{"formula": "amorphous Ga-Zn mixed oxide with a molar Ga-to-Zn ratio of 2:1", "case": "Ga atom (with a share of the trapped electrons; neighbours O at 1.89, 1.98 and 2.07 Å; nearest metal Ga at 2.64 Å; 1.42 Å from the defect) at an O vacancy (charge 0; the missing O was bonded to 3 Ga; nearest metals Ga at 1.4 Å, Ga at 1.6 Å, Ga at 2.3 Å, Zn at 3.2 Å and Ga at 3.3 Å)", "xc": "r²SCAN ΔSCF", "remark": "not checked against measurements; a learned potential made the glass", "ΔBE(Ga 2p) relative to the Ga mean in the defect-free film [eV]": -0.19}
{"formula": "a-Al2O3 with a surface OH coverage of 7.2 per nm²", "case": "reaction [C2H5S2]* + MoO2Cl2 → Cl* + [C2H5S2]MoO2Cl at a full inhibitor layer of 1,2-ethanedithiol (bound by ethanedithiol + OH* → C2H5S2* + H2O; 2.7 per nm²), 1.11 nm² surface unit cell", "xc": "optB88-vdW//r²SCAN+rVV10", "remark": "not checked against measurements; one patch of a glass that a learned potential made; the separated products may be too high; the slab has a lower form", "ΔE, separated reactants → separated products [eV]": 0.02}